First-principles data

Formula, System, Method, Remark, Log10 of the uptake rate on W(110) over that on Si3N4 (150 °C), Log10 of the uptake rate on W(110) over that on Si3N4 (250 °C), Log10 of the uptake rate on W(110) over that on Si3N4 (350 °C)
bare W(110) versus amorphous Si3N4 with 4.3 NH2 and 4.3 NH per nm², "initial uptake of Mo(CO)6 after the inhibitor butyltrihydroxysilane (100 Pa; a full layer wherever it stays), precursor at 10 Pa", transition-state theory on r2SCAN+rVV10 (no better than guessing on published processes), "this method missed its lab check on sticking probabilities; first steps on ideal surfaces, not a film's selectivity; one patch of a glass that a learned potential made; the slab has a lower form; this approach missed its lab check on selectivity; uptake on Si3N4 is rough; uptake on W(110) may be too low", -34.5, -28.3, -24.1